Simulation summary

| Compound | Space group | Method | Resistivity times mean free path, ρλ (along c) [10⁻¹⁶ Ω m²] |
|---|---|---|---|
| Ag2Au2SbSn | R3m, #160 | r²SCAN | 13.78 |